Computed values

amorphous In-Ga-Zn-O (In:Ga:Zn = 2:3:1), O atom (neighbours Ga at 1.83 Å (which has 4 O), Ga at 1.87 Å (4 O), In at 2.20 Å (6 O); 3.54 Å from the defect) at interstitial H (charge -1; as H on metal; nearest metals Zn at 1.6 Å, Zn at 1.8 Å, In at 2.6 Å, Ga at 3.1 Å and Ga at 3.4 Å) by LAK ΔSCF on r2SCAN geometries (remark: not checked against measurements; a learned potential made the glass; usually not the lowest form at this charge; includes a lasting rearrangement of the glass; without the cell's charged background, about 0.2 eV higher per unit of positive charge) => ΔBE(O 1s) relative to the O mean in the defect-free film 0.40 eV
Al2O3 on GaN(0001), O atom (bonded to 3 Al at 1.73 to 1.86 Å; 3.0 Å from the defect's centre; 2.9 Å into the amorphous Al2O3 from the interface at the Ga face (0001) of GaN) at an O vacancy with added H (charge +1; 0.7 Å into the amorphous Al2O3 from the interface at the Ga face (0001) of GaN) in a stack by PBEsol ΔSCF on HSE06 geometries (remark: atoms' shifts narrowly missed their lab check; one small model of the interface; the glass has partly ordered) => core-level shift (CLS) of O 1s from its mean binding energy inside the pristine (defect-free) amorphous Al2O3 -0.07 eV, initial-state part of ΔEB(O 1s) w.r.t. the mean EB of interior sites in amorphous Al2O3 with the defect absent -0.06 eV, O 1s binding energy shift arising from final-state effects, relative to the average line inside the amorphous Al2O3 in the absence of the defect -0.01 eV
(001)-oriented anatase TiO2 after surface hydroxylation (4.7 × 10¹⁴ terminal OH groups/cm²), O atom (in C9H21O3Ti; bonded to C and Ti; accepting an H bond from O; one of 3 alike) of the adsorbed product of the step O-H* + Ti(OiPr)4 → O-Ti(OiPr)3* + iPrOH, at a coverage of 0.78/nm² by r2SCAN ΔSCF on r2SCAN+rVV10 geometries (remark: not checked against measurements; the real surface's full reconstruction is left out; the product may have lower forms) => O 1s XPS binding-energy shift w.r.t. O bonded to C and Ti in gas-phase Ti[OCH(CH3)2]4 -0.10 eV, initial-state part of the O 1s shift (relative to O bonded to C and Ti in gaseous Ti(OiPr)4) 0.93 eV
amorphous Ga2O3, O atom (neighbours Ga at 1.85 Å (which has 5 O), Ga at 1.90 Å (5 O), Ga at 1.94 Å (4 O); 2.62 Å from the defect) at interstitial H (charge -1; as H on metal; nearest metals Ga at 1.7 Å, Ga at 1.8 Å, Ga at 2.6 Å, Ga at 2.9 Å and Ga at 3.2 Å) by LAK ΔSCF on r2SCAN geometries (remark: not checked against measurements; a learned potential made the glass; usually not the lowest form at this charge; without the cell's charged background, about 0.2 eV higher per unit of positive charge) => ΔBE(O 1s) relative to the O mean in the defect-free film -0.69 eV
hydroxylated h-La2O3(0001) with 10.0 OH nm⁻², surface O atom (bonded to 2 H and 2 La; donating an H bond to Cl, donating an H bond to O; 0.2 Å above the adsorbate-free surface's top heavy atom) beside intact adsorbed MoO2Cl2, at a coverage of 0.83/nm² by PBEsol ΔSCF on r2SCAN+rVV10 geometries (remark: its lab check passed, but had no case like this; one of several forms of this termination; the surface is metastable, as it has a lower form; partly dissociated, with a bond stretched by over 18%; the substrate's O line converged slowly; a bond of the surface opens; a little less sure, as it converged slowly) => O 1s binding energy shift relative to the substrate peak 3.65 eV
amorphous Al2O3 between W(110) electrodes with 6.2 more O per nm², O atom (bonded to 2 Al at 1.84 to 1.88 Å and 2 W at 2.14 to 2.23 Å; 2.8 Å from the defect's centre; 1.7 Å into the amorphous Al2O3 from the electrode's outer plane) at H on O's site (1.5 Å into the amorphous Al2O3 from the electrode's outer plane) in a stack by PBEsol ΔSCF on r2SCAN geometries (remark: atoms' shifts narrowly missed their lab check; one small model of the interface; the stack has a lower, rebuilt form; includes a wider rearrangement of the stack; atoms move off their sites) => O 1s BE shift vs. the same atom without the defect 0.67 eV, initial-state component of the O 1s CLS vs. the same atom in the defect-free cell 0.52 eV, screening part of the defect-induced O 1s core-level shift (same atom, with vs. without the defect) 0.15 eV
orthorhombic Hf0.5Zr0.5O2(100) on amorphous SiO2, O atom (bonded to 1 H at 0.98 Å, 1 Si at 1.64 Å and 1 Hf at 2.30 Å; bonded to the added H; 0.7 Å into the amorphous SiO2 from the interface) at an O vacancy with added H (charge +3; 1.4 Å into the amorphous SiO2 from the interface) in a stack by PBEsol ΔSCF on HSE06 geometries (remark: atoms' shifts narrowly missed their lab check; one small model of the interface; the alloy is an ordered stand-in; includes a wider rearrangement of the stack; atoms move off their sites; the passivant doesn't stay bonded at the defect) => O 1s BE shift vs. the same atom without the defect 3.27 eV, initial-state component of the O 1s CLS vs. the same atom in the defect-free cell 2.66 eV, screening part of the defect-induced O 1s core-level shift (same atom, with vs. without the defect) 0.61 eV
amorphous In-Ga-Zn-O (In:Ga:Zn = 5:1:3), O atom (neighbours Zn at 1.93 Å (which has 3 O), Zn at 2.05 Å (5 O), Ga at 2.06 Å (5 O), In at 2.19 Å (5 O); 2.49 Å from the defect) at an O vacancy holding one H (charge +1; as H on metal; the missing O was bonded to 1 In, 1 Ga and 1 Zn; nearest metals Ga at 1.7 Å, Zn at 1.8 Å, In at 2.3 Å, Zn at 3.4 Å and In at 3.5 Å) by HSE06 ΔSCF on r2SCAN geometries (remark: not checked against measurements; a learned potential made the glass; without the cell's charged background, about 0.2 eV higher per unit of positive charge) => ΔBE(O 1s) relative to the O mean in the defect-free film 0.12 eV
amorphous SiO2 with an amorphous Al2O3 overlayer, O atom (bonded to 2 Al at 1.68 to 1.70 Å with an angle of 164°; 3.0 Å from the defect's centre; 4.8 Å into the amorphous Al2O3 from the interface) at an O vacancy with added 2 H (charge 0; 2.2 Å into the amorphous Al2O3 from the interface) in a stack by HSE06 ΔSCF (remark: atoms' shifts narrowly missed their lab check; one small model of the interface) => O 1s BE shift vs. the same atom without the defect -0.09 eV
SiO2 layer on the (001) surface of silicon, O atom (bonded to 1 C at 1.42 Å and 1 Si at 1.61 Å with an angle of 121°; bonded to the added C; 3.9 Å into the amorphous SiO2 from the interface) at an O dangling bond (backed by one Si) with added CH3 (charge 0; 4.8 Å into the amorphous SiO2 from the interface) in a stack by r2SCAN ΔSCF on HSE06 geometries (remark: atoms' shifts narrowly missed their lab check; one small model of the interface) => core-level shift (CLS) of O 1s from its mean binding energy inside the pristine (defect-free) amorphous SiO2 -0.30 eV
bilayer model 2 of a-SiO2 on top of a-InGaZnO4, O atom (bonded to 1 H at 0.97 Å, 1 Si at 1.70 Å and 1 In at 2.23 Å; bonded to the added H; 0.6 Å into the amorphous SiO2 from the interface) at N on O's site with added H (charge +6; 0.2 Å into the amorphous InGaZnO4 from the interface) in a stack by PBEsol ΔSCF on HSE06 geometries (remark: atoms' shifts narrowly missed their lab check; one small model of the interface; includes a wider rearrangement of the stack; an unsure alignment) => O 1s BE shift vs. the same atom without the defect 3.14 eV, initial-state component of the O 1s CLS vs. the same atom in the defect-free cell 2.33 eV, screening part of the defect-induced O 1s core-level shift (same atom, with vs. without the defect) 0.81 eV
amorphous Ga-Zn oxide (Ga:Zn = 5:1), O atom (neighbours Ga at 1.84 Å (which has 4 O), Ga at 1.95 Å (4 O), Ga at 2.09 Å (4 O); 1.99 Å from the defect) at an O vacancy (charge +2; the missing O was bonded to 3 Ga; nearest metals Ga at 1.7 Å, Ga at 2.4 Å, Ga at 2.7 Å, Ga at 2.9 Å and Ga at 3.2 Å) by r2SCAN ΔSCF (remark: not checked against measurements; a learned potential made the glass; without the cell's charged background, about 0.2 eV higher per unit of positive charge) => ΔBE(O 1s) relative to the O mean in the defect-free film 0.52 eV